GGA-PBE gives MnFe₆Pt (Cmmm) (under 1.5 GPa) a unit-cell parameter a of 5.809 angstrom, a lattice parameter b of 11.57 angstrom, a unit-cell edge length c of 2.882 angstrom, a mass density of 10.03 g cm⁻³, a mean nearest-neighbor separation of 2.469 angstrom and a minimum first-shell distance around Mn of 2.495 angstrom.
PET-MAD-S 1.6 (machine-learned potential) gives ordered Hf₀.₁₂₅Ti₀.₈₇₅Si (Pmmm) (-0.8% [010] uniaxial strain) an atomic volume of 14.8 A^3/atom.
DFT-LDA gives BAlNSb (Pmm2) (at 6 GPa) a DOS near EF (about ±0.2 eV) of 0.214 states/eV per atom and a mean Fermi speed of 7.819 10⁵ m/s.
r2SCAN meta-GGA predicts that PdNi₃SiGe₃ (Pm) (remark: doubtful: it includes the strain energy of another functional's geometry) has a formation energy per atom of -0.33 eV per atom.
HSE06@PBE predicts that lanthanum oxyfluoride (F-43m) has a theoretical bandgap energy of 7.23 eV.
r2SCAN+rVV10 predicts that Na₅LiSe₆ (P-62m) (+1.6% [001] uniaxial strain) has a DOS near EF (about ±0.4 eV) of 0.179 states/eV per atom.
GGA-PBEsol predicts that Y3CF5 (P-62m) (at 2 GPa) has an atomic volume of 13.8 A^3/atom.
GGA-PBE gives ordered Si₀.₅Ge₀.₅ (R3m) (remark: doubtful) a static dielectric constant ε0 of 14.9.